We ran HSE06-D3(BJ)//r²SCAN+rVV10 with a ωB97M-V cluster correction on the reaction N-SiH2Cl* + NH2 → N-SiHCl* + NH3 (hydrogen abstraction by a radical; following N-H* + SiH2Cl2 → N-SiH2Cl* + HCl; the grafted Si is bonded to one NH of the surface) on NH2/NH-terminated β-Si3N4(0001) (6.0 and 6.0 nm⁻², respectively) (1.50 nm² cell) (remark: not checked against measurements; no other adsorption site was searched) and found that its adsorption energy E_ads of the reactant (negative = exothermic) is -0.21 eV.

When the reaction Al* + F* + Ga(NMe2)3(g) → Al(NMe2)* + GaF(NMe2)2(g) at a top Al atom (originally bonded to 4 F and 2 O) on AlOF (amorphous) (in a rebuilt form of the surface, 1.39 nm² cell) is calculated with ωB97M-V//r²SCAN+rVV10 (remark: not checked against measurements; one site of one small amorphous model), the ΔE_uptake of the ligand is -0.01 eV.

We ran r²SCAN+SOC on CaAl4 (space group I4/mmm) (remark: not checked against measurements) and found that its a-axis ρ₀λ figure of merit in the constant-mean-free-path approximation is 15.6 ×10⁻¹⁶ Ω m², its product of bulk resistivity and electron mean free path for current along c, with constant mean free path is 37.2 ×10⁻¹⁶ Ω m² and its direction-averaged ρ₀λ product (constant mean free path approximation) is 19.3 ×10⁻¹⁶ Ω m².

When a Hf atom (bonded to 4 Cl, and to 2 Si and 2 Ti of the surface) of intact adsorbed HfCl4 on bare C54-TiSi2(001) (coverage 0.64 per nm²) is calculated with RPBE ΔSCF on r²SCAN+rVV10 geometries (remark: not checked against measurements; the thin slab distorts; the surface is metastable, as it has a lower form; partly dissociated, with a bond stretched by over 18%; less sure for a transition metal in a compound), the Hf 4f7/2 CLS relative to Hf coordinated to 4 Cl in an isolated HfCl4 molecule, with the pre-adsorption surface work function added is -5.09 eV.

We ran r²SCAN+rVV10 on polar o-Hf0.5Zr0.5O2 with 6.25% of the cations replaced by La and 1.56% of the O sites left vacant as compensation ((111) film at -1% biaxial strain, one quasi-random Hf15Zr15La2O63 cell, uniform polarization reversal with the polar and spacer layers swapping roles) and found that its average anion displacement during polarization switching, measured against the cations is 0.549 Å and its average dynamical charge per anion along the switching path is -1.96 e.

We ran scalar-relativistic ωB97M-V on an isolated pair of neutral Ge and Pd atoms (lowest electronic state found, relative to the separate atoms) (remark: not checked against measurements) and found that its interatomic potential energy U(r) at r = 0.7 Å is 674.2 eV, its interatomic potential energy U(r) at r = 0.8 Å is 413.2 eV, its interatomic potential energy U(r) at r = 0.9 Å is 259.7 eV, its interatomic potential energy U(r) at r = 1 Å is 164.0 eV, its interatomic potential energy U(r) at r = 1.1 Å is 102.0 eV and its interatomic potential energy U(r) at r = 1.2 Å is 62.43 eV.

When YIrSi3 (space group I4mm) (r2SCAN structure) is calculated with LAK, the Fermi velocity averaged over the Fermi surface is 7.31 ×10⁵ m/s.

When an O atom (bonded to 1 Ga and 2 Zn; 2.50 Å from the defect) at an O vacancy holding two H (charge 0; as two H on metals; the missing O was bonded to 3 In and 1 Zn; nearest metals In at 1.8 Å, Zn at 2.0 Å, In at 2.2 Å, In at 2.6 Å and Ga at 3.5 Å) in InGaZnO4 in the amorphous state is calculated with HSE06 on r²SCAN geometries (remark: such values missed their lab check; a learned potential made the glass; includes a lasting rearrangement of the glass), the ¹⁷O quadrupolar coupling constant C_Q is 4.42 MHz.